[r²SCAN] Sb2Te3, recoiling Sb atom, tetradymite structure, bonded to 6 Te, 140-atom cell at 0 K, at r2SCAN+rVV10's lattice, kicked about 3° off the line of one of its bonds, away from that neighbour, 3° from pointing at a bonded neighbour, 127° from the c axis, on a line that passes 0.2 Å from the Te atom 3.2 Å ahead, one trajectory after a recoil of 22.6 eV (remark: not checked against measurements): excess energy of the relaxed damaged cell over the undamaged cell = 3.05 eV